DFT results

| formula | system | theory | remark | result |
|---|---|---|---|---|
| N dopant at the O site of amorphous In-Zn-O with cation ratio In:Zn = 5:1 | at an O site originally bonded to In at 2.05 Å, In at 2.09 Å, In at 2.09 Å | r2SCAN | a learned potential made the glass; not checked against measurements, and a related check on crystals missed; a single hole may be bound too weakly; one site in one model; may include the glass's own relaxation; in a larger cell the conduction band may take its electrons; includes a lasting rearrangement of the glass | effective U of the defect -0.76 eV |
| Hf replacing Si near the interface of HfO₂ on Si(001) | 2.7 Å into the Si from interface 2, the lower (001) face of Si against HfO2, at a site bonded to 4 Si | HSE06 | one site in one model; not converged with the cell's size | effective Hubbard correlation energy U of the defect at charge 0 1.41 eV |